Compound  Space group  Case  Method  Remark  Result
amorphous In-Ga-Zn oxide (In:Ga:Zn = 2:3:1)  -  O atom (bonded to 3 In and 1 Ga; 3.89 Å from the defect) at an O vacancy holding one H (charge +1; as H on metal; the missing O was bonded to 2 In and 2 Ga; nearest metals In at 2.1 Å, Ga at 2.2 Å, Ga at 2.4 Å, In at 2.5 Å and Zn at 2.9 Å)  HSE06 on r2SCAN geometries  such values missed their lab check; a learned potential made the glass; the sign means little, as η is near 1  ¹⁷O quadrupole coupling constant (C_Q) -2.56 MHz
wurtzite GaN alloyed with Be and Zr at 25% and 25% of the cation sites, respectively  -  zero external stress, random alloy modelled by one Ga₂₄Be₁₂Zr₁₂N₄₈ SQS  r2SCAN+rVV10  -  mean Z* of N normal to the c axis -2.83 e; mean Z*zz of N (z ∥ c) -3.04 e
the gas-phase ligand exchange Pt(CH3)F5 + Al(CH3)3 → Pt(CH3)2F4 + Al(CH3)2F  -  -  r2SCAN-D4//ωB97X-D3(BJ)  not checked against measurements; a species has a lower, rearranged form; strong spin-orbit coupling is left out; a species is a high-lying triplet, not what would really form  enthalpy change of the reaction at 298 K -340.4 kJ mol⁻¹
the gas-phase insertion SiBr4 + GeH2 → GeH2BrSiBr3  -  -  ωB97X-D3(BJ)  -  ΔS_rxn at 298 K and 1 bar -140.5 J/(mol K); vibrational zero-point term in ΔrH 14.3 kJ mol⁻¹
zinc-blende CdTe  F-43m  vacancy of Te next to interstitial H, charge -1, C2v symmetry, atom: the defect's H, with 2 Cd as neighbours  DFT-r2SCAN  the cell may be too small  largest principal self-force constant with all other atoms frozen 5.47 eV/Å²; self-force constant along the middle principal axis with the rest of the lattice frozen 1.21 eV/Å²; lowest eigenvalue of the single-atom Hessian (all other atoms frozen) 0.86 eV/Å²; H − D isotopic difference in harmonic zero-point vibrational energy (ZPVE) 41 meV
HfZrO₄  Cmmm, No. 65  K_{Hf}  DFT-r2SCAN  -  unpaired-electron count n_unp at a net charge of -2 1; unpaired-electron count n_unp at a net charge of -3 0.0
w-AlN  -  Mg_{Al}–Zn_{Al} center, charge-state-specific ground-state geometry  DFT-HSE06  not checked against measurements  lowest eigenvalue of the elastic dipole tensor in charge state 0 (positive for lattice expansion) 8.4 eV; intermediate eigenvalue of the elastic dipole tensor in charge state 0 (positive for lattice expansion) 11.7 eV; elastic dipole tensor, max. principal value (q = 0, > 0 for expansion) 16.6 eV
CH₃CH₂C adsorbed on the (110) facet of Mo₅Si₃ with Si as the terminating layer  -  -  RPBE//rev-vdW-DF2  the same calculation in rev-vdW-DF2 missed its lab check  ΔE_form (ref. CH₄(g) and H₂(g)) 2.85 eV